Q: What does LAK on r2SCAN geometries give for an O atom (bonded to 1 In, 1 Ga and 1 Zn at 1.83 to 2.15 Å) in low-density a-InGaZnO4 (ρ = 4.75 g/cm³) (defect-free, quenched sample 3) (remark: such values missed their lab check; a learned potential made the glass)?
A: The quadrupole coupling C_Q of ¹⁷O is 3.81 MHz.